Computed values

Task: estimate the GAM result for Sn on the Ga site in SC16 GaAs (1 in every 32 substituted) (remark: doubtful: it includes the strain energy of another functional's geometry).
Answer: substitution energy E_sub 0.50 eV